According to r2SCAN+rVV10, rhombohedral Sn₂Te₂Se (space group R3̄m) has a lightness (L*) of 69, an a* (CIELAB colour) of 13, a colour coordinate b* of -3 and a chroma C* of 13.